Computed values

Sr5Nb4O15 (P-3c1) by r²SCAN → mean phonon frequency (Sr) 130 cm-1, mean phonon frequency (Nb) 259 cm-1, mean phonon frequency (O) 405 cm-1
Li2Ag3PuO6 (C2/m) by r²SCAN → mean phonon frequency (Li) 336 cm-1, mean phonon frequency (Ag) 112 cm-1, mean phonon frequency (Pu) 166 cm-1, mean phonon frequency (O) 394 cm-1
WO(P2O7) (C2/m) by r²SCAN+rVV10 → mean phonon frequency (W) 201 cm-1, mean phonon frequency (P) 644 cm-1, mean phonon frequency (O) 526 cm-1
NaPr2OsO6 (P21/c) by r²SCAN → mean phonon frequency (Na) 260 cm-1, mean phonon frequency (Pr) 133 cm-1, mean phonon frequency (Os) 191 cm-1, mean phonon frequency (O) 414 cm-1
K2ReF6 (potassium rhenium fluoride) (P-3m1, trigonal) by r²SCAN → mean phonon frequency (K) 115 cm-1, mean phonon frequency (Re) 176 cm-1, mean phonon frequency (F) 289 cm-1
Pr3WO6(BO3) (P63, hexagonal) by r²SCAN → mean phonon frequency (Pr) 143 cm-1, mean phonon frequency (W) 197 cm-1, mean phonon frequency (B) 906 cm-1, mean phonon frequency (O) 450 cm-1
Sr4Fe4O11 (Cmmm) by r²SCAN+U → mean phonon frequency (Sr) 135 cm-1, mean phonon frequency (Fe) 282 cm-1, mean phonon frequency (O) 375 cm-1
beta-CuAlCl4 by r²SCAN+rVV10 → mean phonon frequency (Cu) 94 cm-1, mean phonon frequency (Al) 360 cm-1, mean phonon frequency (Cl) 185 cm-1
MnSeO4 (Cmcm, orthorhombic) by r²SCAN+U → mean phonon frequency (Mn) 178 cm-1, mean phonon frequency (Se) 337 cm-1, mean phonon frequency (O) 443 cm-1
MgMoO4·H2O (P-1, triclinic) by r²SCAN → mean phonon frequency (Mg) 310 cm-1, mean phonon frequency (Mo) 299 cm-1, mean phonon frequency (O) 434 cm-1, mean phonon frequency (H) 1660 cm-1
Li3Al(BO3)2 (P-1) by r²SCAN → mean phonon frequency (Li) 423 cm-1, mean phonon frequency (Al) 475 cm-1, mean phonon frequency (B) 900 cm-1, mean phonon frequency (O) 513 cm-1
BaLa2PtO5 (barium lanthanum platinum oxide) (P4/mbm, tetragonal) by r²SCAN → mean phonon frequency (Ba) 81 cm-1, mean phonon frequency (La) 141 cm-1, mean phonon frequency (Pt) 151 cm-1, mean phonon frequency (O) 357 cm-1
TaF5 (tantalum fluoride) (Pnma, orthorhombic) by r²SCAN+rVV10 → mean phonon frequency (Ta) 179 cm-1, mean phonon frequency (F) 326 cm-1
Zn2Sn2Sb3As (C2, monoclinic) by r²SCAN+rVV10 → mean phonon frequency (Zn) 143 cm-1, mean phonon frequency (Sn) 129 cm-1, mean phonon frequency (Sb) 124 cm-1, mean phonon frequency (As) 167 cm-1
EuCuSb (europium copper antimonide) (P63/mmc, hexagonal) by r²SCAN → mean phonon frequency (Eu) 82 cm-1, mean phonon frequency (Cu) 128 cm-1, mean phonon frequency (Sb) 119 cm-1
Ag3Cu3P2S8 (P1, triclinic) by r²SCAN → mean phonon frequency (Ag) 70 cm-1, mean phonon frequency (Cu) 111 cm-1, mean phonon frequency (P) 374 cm-1, mean phonon frequency (S) 263 cm-1